Simulation summary

ωB97X-D3(BJ) gives gaseous ReCl⁻ (sextet, anion of: rhenium monochloride) a ZPE correction of 0.014 eV and a harm. freq. of 227 1/cm. ωB97X-D3(BJ) gives gaseous RuCl (name: ruthenium monochloride) a ZPE correction of 0.022 eV and a harm. freq. of 358 1/cm. ωB97X-D3(BJ) gives gaseous BaI2⁻ (doublet, anion of: barium diiodide) a ZPE correction of 0.019 eV. ωB97X-D3(BJ) gives gaseous In(O)H⁺ (doublet, cation of: hydridooxoindium) a ZPE correction of 0.227 eV. ωB97X-D3(BJ) predicts that gaseous InH3(PH3)⁻ (doublet, in loosely held pieces, anion of: trihydrido(phosphine)indium) has a ZPE correction of 1.116 eV, a lowest harmonic vibrational frequency of 50 1/cm and a highest harmonic frequency of 2486 1/cm. ωB97X-D3(BJ) gives gaseous C6H5Br⁺ (doublet, cation of: bromobenzene) a ZPE correction of 2.468 eV. ωB97X-D3(BJ) gives gaseous CrH2⁻ (sextet, anion of: chromium dihydride) a ZPE correction of 0.197 eV. ωB97X-D3(BJ) gives gaseous RhCp(C2H4)(CO)⁻ (doublet, anion of: carbonyl(cyclopentadienyl)(ethylene)rhodium) a ZPE correction of 3.891 eV. ωB97X-D3(BJ) predicts that gaseous CrMe2⁺ (sextet, rearranged, cation of: dimethylchromium) has a ZPE correction of 2.073 eV. ωB97X-D3(BJ) gives gaseous POCl3 (name: phosphoryl chloride) a ZPE correction of 0.274 eV, a lowest harmonic vibrational frequency of 191 1/cm and a highest harmonic frequency of 1358 1/cm. ωB97X-D3(BJ) predicts that gaseous GeCl3(StBu)⁺ (doublet, cation of: (tert-butanethiolato)trichlorogermane) has a ZPE correction of 3.501 eV. ωB97X-D3(BJ) predicts that gaseous FeCl(CO)4⁺ (singlet, cation of: tetracarbonylchloroiron) (remark: a ground state's spin is unsure) has a ZPE correction of 0.970 eV. ωB97X-D3(BJ) gives gaseous MoF2(OH) (name: difluoro(hydroxo)molybdenum) a ZPE correction of 0.469 eV, a lowest harmonic vibrational frequency of 151 1/cm and a highest harmonic frequency of 3849 1/cm. ωB97X-D3(BJ) gives gaseous SiH2(nPr)⁻ (singlet, anion of: dihydrido(propyl)silicon) a ZPE correction of 2.927 eV. ωB97X-D3(BJ) predicts that gaseous Zr(OMe)3(SMe) (name: (methanethiolato)trimethoxozirconium) has a ZPE correction of 4.460 eV. ωB97X-D3(BJ) gives gaseous ZnBr2⁻ (doublet, anion of: zinc dibromide) a ZPE correction of 0.031 eV. ωB97X-D3(BJ) gives gaseous InH2F (name: fluorodihydridoindium) a ZPE correction of 0.372 eV. ωB97X-D3(BJ) gives gaseous IrO2Br⁻ (doublet, anion of: bromodioxoiridium) a ZPE correction of 0.168 eV. ωB97X-D3(BJ) predicts that gaseous ZrCl2(NH2) (name: amidodichlorozirconium) has a ZPE correction of 0.729 eV, a lowest harmonic vibrational frequency of 66 1/cm and a highest harmonic frequency of 3644 1/cm. ωB97X-D3(BJ) predicts that gaseous WSCl⁻ (triplet, anion of: chlorosulfidotungsten) (remark: a ground state's spin is unsure) has a ZPE correction of 0.058 eV. ωB97X-D3(BJ) predicts that gaseous InFCl⁺ (singlet, cation of: chlorofluoroindium) has a ZPE correction of 0.089 eV. ωB97X-D3(BJ) gives gaseous Pt(MeCp)Me2⁻ (singlet, anion of: dimethyl(methylcyclopentadienyl)platinum) a ZPE correction of 4.956 eV. ωB97X-D3(BJ) gives gaseous B(SiH3)Cl2⁺ (doublet, cation of: dichloro(silyl)borane) a ZPE correction of 0.825 eV, a lowest harmonic vibrational frequency of 45 1/cm and a highest harmonic frequency of 2344 1/cm. ωB97X-D3(BJ) gives gaseous SiMeI2⁻ (singlet, anion of: diiodo(methyl)silicon) a ZPE correction of 1.045 eV, a lowest harmonic vibrational frequency of 68 1/cm and a highest harmonic frequency of 3140 1/cm.